beryllium molybdenum nitride BeMoN2 in P6_3/mmc by r2SCAN meta-GGA -> formation energy -0.73 eV per atom